r2SCAN run on boron trioxide-II(010) slab, 4.6 Å thick (remark: doubtful: it includes the strain energy of another functional's geometry) finished: surface energy σ = 0.7 J m-2 [lab value: B2O3 (phase not stated): mean surface energy 0.096 J/m² (solid)]
r2SCAN+rVV10 run on VWGe4(101) slab [P4/mmm], 9.1 Å thick (remark: doubtful: it includes the strain energy of another functional's geometry) finished: surface energy σ = 1.9 J m-2
SevenNet-l3i5 (machine-learned potential) run on TaCoNi2(100) slab [I-4m2], 5.4 Å thick finished: surface energy σ = 2.2 J m-2
PBEsol run on rock-salt ThN [Fm-3m], (001) surface, 10.2 Å film finished: surface energy σ = 1.3 J m-2
PET-OMAD-S (machine-learned potential) run on Nb6VPt [I4/mmm], (100) surface, 6.8 Å film finished: surface energy σ = 2.2 J m-2
rigid-ion Morse (force field) run on α-quartz germania(10-11) slab [P3121], 3.4 Å thick finished: surface energy σ = 1.7 J m-2
PET-OMat-S (machine-learned potential) run on MgScHfFe(110) slab [P4mm], 10.8 Å thick finished: surface energy σ = 1.2 J m-2
TM run on CrPd2Au6 [C2/m], (001) surface, 12.1 Å film (remark: not the ground state; doubtful: it includes the strain energy of another functional's geometry) finished: surface energy σ = 1.6 J m-2